{"formula": "LaF3(0001)", "case": "ligand transfer F* + HCl → Cl* + HF, which hands Cl to a top La atom (originally bonded to 9 F), 1.33 nm² cell", "xc": "r2SCAN+rVV10", "remark": "not checked against measurements", "energy of the most stable bound configuration located relative to reactants at infinite separation [eV]": -1.00, "reaction energy from the most strongly bound state found to the separated products [eV]": 0.84}